Calculated properties

[DFT-PBEsol] SrCaPI [Pmm2], at 4.5 GPa: lowest Γ-point phonon frequency excluding acoustic modes (imaginary reported as negative) = -58.67 cm^-1
[PET-OMAD-S (machine-learned potential)] PbSnSTe [R3m], at 2 GPa: lowest Γ-point phonon frequency excluding acoustic modes (imaginary reported as negative) = 63.57 cm^-1
[DFT-PBEsol] HfSnO4 [Cmmm], -2.4% uniaxial strain along [001]: lowest Γ-point phonon frequency excluding acoustic modes (imaginary reported as negative) = 120.2 cm^-1
[DFT-PBEsol] RuNiSi2 [#123], at 3 GPa: lowest Γ-point phonon frequency excluding acoustic modes (imaginary reported as negative) = 132.7 cm^-1
[DFT-PBEsol] HfSe2, sheet, +1.6% biaxial strain in its plane: lowest Γ-point phonon frequency excluding acoustic modes (imaginary reported as negative) = 96.22 cm^-1
[DFT-PBE] SnSi3 [R3m]: lowest Γ-point phonon frequency excluding acoustic modes (imaginary reported as negative) = 77.25 cm^-1
[PET-OMat-S (machine-learned potential)] Ba2SbVO6 [Fm-3m]: lowest Γ-point phonon frequency excluding acoustic modes (imaginary reported as negative) = 118.1 cm^-1
[DFT-PBE] alpha-GeTe [#160], -1% biaxial strain in the (0001) plane: lowest Γ-point phonon frequency excluding acoustic modes (imaginary reported as negative) = 104.1 cm^-1
[MACE-MPA-0 (machine-learned potential)] InTaN2O [C2/m]: lowest Γ-point phonon frequency excluding acoustic modes (imaginary reported as negative) = -191.6 cm^-1
[DFT-PBE] Nb2CN [#164], +2% biaxial strain in the (0001) plane: lowest Γ-point phonon frequency excluding acoustic modes (imaginary reported as negative) = 153.8 cm^-1
[MACE-MPA-0 (machine-learned potential)] HfNbO4 [#14]: lowest Γ-point phonon frequency excluding acoustic modes (imaginary reported as negative) = 35.60 cm^-1
[DFT-PBEsol] Al4P2AsSb [#8]: lowest Γ-point phonon frequency excluding acoustic modes (imaginary reported as negative) = 59.64 cm^-1
[PET-OMat-S (machine-learned potential)] In2GaAlSb4 [Cm]: lowest Γ-point phonon frequency excluding acoustic modes (imaginary reported as negative) = 32.13 cm^-1
[Stillinger-Weber (force field)] Cd3HgS2Se2 [#6]: lowest Γ-point phonon frequency excluding acoustic modes (imaginary reported as negative) = 67.77 cm^-1
[PBE+D3(BJ)] Li3LaBi2 [#164]: lowest Γ-point phonon frequency excluding acoustic modes (imaginary reported as negative) = 69.47 cm^-1
[PET-OMat-S (machine-learned potential)] InGaNSb [Pmm2]: lowest Γ-point phonon frequency excluding acoustic modes (imaginary reported as negative) = 58.45 cm^-1
[DFT-r2SCAN] GaB2As2Sb [#156]: lowest Γ-point phonon frequency excluding acoustic modes (imaginary reported as negative) = 70.96 cm^-1
[PBE+D3(BJ)] HgI2-type ZnCl2: lowest Γ-point phonon frequency excluding acoustic modes (imaginary reported as negative) = 45.61 cm^-1, ε_∞ (isotropic average) = 3.150, long-wavelength index of refraction (isotropic average) = 1.775, refractive index difference n_e − n_o = -0.076; vs expt.: ZnCl2 (α, I-42d): refractive index = 1.687 (at 589 nm, lower of two principal indices)
[DFT-PBEsol] Ga2Si2O7 [#227], at 6 GPa: lowest Γ-point phonon frequency excluding acoustic modes (imaginary reported as negative) = -96.31 cm^-1, ε_∞ (isotropic average) = 4.273, long-wavelength index of refraction (isotropic average) = 2.067, refractive index difference n_e − n_o = 0.000
[MACE-MPA-0 (machine-learned potential)] LiBiO3 [#167]: lowest Γ-point phonon frequency excluding acoustic modes (imaginary reported as negative) = -131.8 cm^-1
[DFT-PBE] TaNbO4 [#65]: lowest Γ-point phonon frequency excluding acoustic modes (imaginary reported as negative) = 102.7 cm^-1
[PBE+D3(BJ)] Mg2ZnCl6 [#12], on the lattice of Mg2CdCl6: lowest Γ-point phonon frequency excluding acoustic modes (imaginary reported as negative) = 71.84 cm^-1, ε_∞ (isotropic average) = 3.008, long-wavelength index of refraction (isotropic average) = 1.734
[DFT-PBEsol] α-PbF2 [Pnma]: lowest Γ-point phonon frequency excluding acoustic modes (imaginary reported as negative) = 22.70 cm^-1, ε_∞ (isotropic average) = 3.703, long-wavelength index of refraction (isotropic average) = 1.924; vs expt.: refractive index = 1.847 (at 589 nm, cation coordination 9, mean if anisotropic); PbF2 (fluorite, Fm-3m): electronic permittivity = 2.9 (approximate value)
[MACE-MPA-0 (machine-learned potential)] InScO3 [#160]: lowest Γ-point phonon frequency excluding acoustic modes (imaginary reported as negative) = -137.2 cm^-1